Calculated properties

crystal	space group	method	remark	result
SnAs$_{4}$Se$_{7}$	P$\bar{3}$m1	LDA (VWN)	doubtful: the gap is so narrow that the bands may be crossed or inverted	computed minimum direct energy gap 0.085 eV
SrY$_{2}$Se$_{4}$	P2/m	HSE06 hybrid DFT	-	computed minimum direct energy gap 2.110 eV; Voigt–Reuss–Hill shear modulus 27.42 GPa; Hill-averaged Young's modulus 67.59 GPa; Voigt-Reuss-Hill Poisson ratio ν$_{VRH}$ 0.232; longitudinal wave velocity of the polycrystalline aggregate 4.157 km/s; transverse sound velocity v$_{t}$ of the polycrystalline aggregate 2.455 km/s